Q: What does r²SCAN give for Mo3SiP2 (P-62m) (wavelength: 633, thickness: 10)?
A: The chroma C* is 2, the share of sunlight that a flat surface absorbs is 51 %, the transmittance of daylight through a film 10 nm thick is 27 %, the width of the hyperbolic range of photon energy is 0.00 eV and the contrast of the reflectance between polarisations at 633 nm is 3 points.

Task: estimate the PBEsol result for monoclinic Ca2Pt2Al (C2/c) (wavelength: 633, thickness: 10).
Answer: chroma C* 8, share of sunlight that a flat surface absorbs 42 %, transmittance of daylight through a film 10 nm thick 30 %, width of the hyperbolic range of photon energy 0.00 eV, contrast of the reflectance between polarisations at 633 nm 23 points and mean absorption of a small sphere in water from 400 to 700 nm 23.4 μm² per μm³

Q: What does r²SCAN give for B19 AuCd (Pmma) (wavelength: 633, thickness: 10)?
A: The chroma C* is 2, the share of sunlight that a flat surface absorbs is 16 %, the share of daylight that a film 10 nm thick passes is 23 % and the width of the hyperbolic range of photon energy is 0.00 eV.

Task: estimate the PBEsol result for orthorhombic Sr2Au9 (Pmmm) (wavelength: 633, thickness: 10).
Answer: chroma C* 9, share of sunlight that a flat surface absorbs 34 %, transmittance of daylight through a film 10 nm thick 40 %, width of the hyperbolic range of photon energy 0.00 eV and contrast of the reflectance between polarisations at 633 nm 28 points

Q: What does r²SCAN give for Cr3Si-type Nb3Pt (wavelength: 633, thickness: 10)?
A: The chroma C* is 3, the share of sunlight that a flat surface absorbs is 32 %, the share of daylight that a film 10 nm thick passes is 10 % and the width of the hyperbolic range of photon energy is 0.00 eV.

Task: estimate the r²SCAN result for hexagonal Hg2Cd (P6/mmm) (wavelength: 633, thickness: 10).
Answer: chroma C* 6, share of sunlight that a flat surface absorbs 27 %, share of daylight that a film 10 nm thick passes 15 % and width of the hyperbolic range of photon energy 0.00 eV

Q: What does PBEsol give for hexagonal CaBC (P-6m2) (wavelength: 633, thickness: 10)?
A: The chroma C* is 6, the share of sunlight that a flat surface absorbs is 53 %, the transmittance of daylight through a film 10 nm thick is 65 %, the width of the hyperbolic range of photon energy is 0.00 eV and the contrast of the reflectance between polarisations at 633 nm is 14 points.

Task: estimate the r2SCAN+rVV10 result for Ta2AlC MAX phase (P6_3/mmc) (wavelength: 633, thickness: 10).
Answer: chroma C* 5, share of sunlight that a flat surface absorbs 47 %, share of daylight that a film 10 nm thick passes 30 % and width of the hyperbolic range of photon energy 0.00 eV